bare Pd(111), surface Pd atom (bonded to 9 Pd, and to O of the adsorbate; 0.1 Å above the adsorbate-free surface's top heavy atom) beside intact adsorbed iPrOH, coverage 0.95 per nm²
functional: r²SCAN+rVV10
shortest bond length Pd-Pd: 2.76 Å
longest bond length Pd-Pd: 2.80 Å
bond length Pd-O (to the adsorbate): 2.30 Å